Simulation summary

monoclinic CaAgZnCl5 (C2/c) by r²SCAN+rVV10 shifted to the HSE06 gap → refractive index n (λ → ∞) 1.74, ε∞ 3.03, index of refraction at 589 nm 1.77, optical anisotropy Δn in the long-wavelength limit 0.048, birefringence Δn at 589 nm 0.051, Abbe number Vd 42
orthorhombic K2PtTe2 (Immm) by r²SCAN+rVV10 shifted to the HSE06 gap → refractive index n (λ → ∞) 2.57, ε∞ 6.62, index of refraction at 589 nm 2.99, optical anisotropy Δn in the long-wavelength limit 0.856, birefringence Δn at 589 nm 1.351, absorption threshold for vertical transitions at α = 1 μm⁻¹ 2.46 eV
triclinic C16H10N4 (P-1) by r²SCAN+rVV10 shifted to the HSE06 gap → refractive index n (λ → ∞) 2.06, ε∞ 4.23, index of refraction at 589 nm 2.24, optical anisotropy Δn in the long-wavelength limit 0.956, birefringence Δn at 589 nm 1.250, absorption threshold for vertical transitions at α = 1 μm⁻¹ 2.55 eV
vanadinite (Pb5V3O12Cl) by r²SCAN shifted to the HSE06 gap → refractive index n (λ → ∞) 2.21, ε∞ 4.87, index of refraction at 589 nm 2.29, optical anisotropy Δn in the long-wavelength limit 0.013, birefringence Δn at 589 nm 0.022, Abbe number Vd 21 [experiment: refractive index 2.42 (vanadinite, at 589 nm, single listed index of anisotropic mineral), size of the birefringence 0.066 (vanadinite, at 589 nm)]